Simulation summary

DFT (PBEsol) gives the Ti-Co-Ag compound Ti₄CoAg (P4/mmm, no. 123) an elastic tensor component C13 of 113.0 GPa, an elastic tensor component C33 of 180.4 GPa, an elastic tensor component C44 of 81.32 GPa, a largest local magnetic moment (spin contribution) of 0.475 μ_B, an isotropic Poisson ratio (VRH) of 0.305 and a longitudinal acoustic velocity (polycrystalline average) of 5.863 km s⁻¹.
DFT (r2SCAN) gives Ni₂SnPbO₆ (nickel tin lead oxide) (R3, no. 146) a magnetic moment per atom of 0.4 μB/atom.